AlV4O8 (R3m) (element: Li) was studied in derived from the filling of voids (a learned potential's choice of filling), where its interstitial lithium storage capacity equals 73 mAh/g.
Within derived from the filling of voids (a learned potential's choice of filling), GeV2O6 (P-1) is found to have an interstitial lithium storage capacity of 97 mAh/g.
Na2TiMoO6 (C2) (element: Li) was studied in derived from the filling of voids (a learned potential's choice of filling), where its interstitial lithium storage capacity equals 92 mAh/g.
Within r2SCAN+U, NiV2O6 (C2/c) is found to have an interstitial lithium storage capacity of 102 mAh/g.
Within r2SCAN+U, FeScSi2O7 (C2) (element: Li) is found to have an interstitial lithium storage capacity of 97 mAh/g.
Within r2SCAN+U, BeV2O6 (P43212) is found to have an interstitial lithium storage capacity of 125 mAh/g.
Fe2Mo3O12 (Pbcn) (element: Li) was studied in r2SCAN+U, where its interstitial lithium storage capacity equals 89 mAh/g.